We ran DFT-HSE06 on Sn2SeS3 in R-3m, No. 166 (biaxially strained by +2.4% in the (0001) plane) and found that its theoretical energy band gap is 1.53 eV.